compound & space group & method & lowest optical phonon at the zone centre (negative if imaginary) [cm⁻¹] \\
\hline
SrRh$_3$Ga$_2$ & P6/mmm & PBEsol & 56.50 \\